With r²SCAN, we obtain for the (101) surface plane of tetragonal Ca8Sb4H2IBr (I422) a surface energy per unit area of 0.10 J/m^2.
Calculations on the (001) surface plane of tetragonal RbYTe4 (P4/nbm) with r2SCAN+rVV10 (remark: may be polar) yield a surface energy per unit area of 0.64 J/m^2.
Calculations on the (111) surface of UNiSi2 (Cmcm) with r²SCAN yield a surface energy per unit area of 1.74 J/m^2.
With r²SCAN, we obtain for the (011) surface plane of monoclinic Zr4CuAl7 (P2/m) a surface energy per unit area of 1.79 J/m^2.
With r²SCAN, we obtain for the (12-1) surface of Hf2TiO6 (P21/c) a surface energy per unit area of 1.44 J/m^2.
With r2SCAN+rVV10, we obtain for the (112) surface of ThScBi (I4/mmm) a surface energy per unit area of 1.13 J/m^2.
Calculations on the (001) surface of TaW2Co2NiB3 (P21/c) (no spin) with LDA yield a surface energy per unit area of 4.06 J/m^2.
With r²SCAN, we obtain for the (100) surface plane of double perovskite Ba2InSbO6 a surface energy per unit area of 1.20 J/m^2.
Calculations on the (111) surface plane of tetragonal LiLa4Cu3O4Se4 (P-42m) with r²SCAN yield a surface energy per unit area of 0.80 J/m^2.
With r²SCAN, we obtain for the (100) surface plane of cubic Ti13Ni6Pt12N6 (Pm-3m) a surface energy per unit area of 1.89 J/m^2.
Calculations on the (110) surface plane of tetragonal SnP with r²SCAN yield a surface energy per unit area of 0.50 J/m^2.
Calculations on the (1-30) surface plane of triclinic Pb6La2HfSn2Te13 (P-1) with r2SCAN+rVV10 yield a surface energy per unit area of 0.34 J/m^2.
Calculations on the (0001) surface plane of trigonal Be6BN4 (P3m1) with r²SCAN yield a surface energy per unit area of 1.97 J/m^2.
With r²SCAN, we obtain for the (11-21) surface of ErIr2Al3 (P6/mmm) a surface energy per unit area of 1.73 J/m^2.
Calculations on the (0001) surface plane of rhombohedral As2S9 (R32) with r²SCAN yield a surface energy per unit area of 0.01 J/m^2.
Calculations on the (111) surface plane of triclinic Cs6TlPb5Br18 (P-1) with r2SCAN+rVV10 (remark: may be polar) yield a surface energy per unit area of 0.26 J/m^2.